First-principles data

- V_O containing one H in a-InGaZnO4, average over sites: DD-PBE0 + transition-state theory with r²SCAN prefactors (remark: a learned potential made the glass; not checked against measurements; in r2SCAN it would probably ionise first at some sites) order of magnitude (log10) of the per-second rate of the lowest-barrier H hop among the metals at 100 °C, charge state +1 -11.6, order of magnitude (log10) of the per-second rate of the lowest-barrier H hop among the metals at 250 °C, charge state +1 -4.5, order of magnitude (log10) of the per-second rate of the lowest-barrier H hop among the metals at 400 °C, charge state +1 -0.5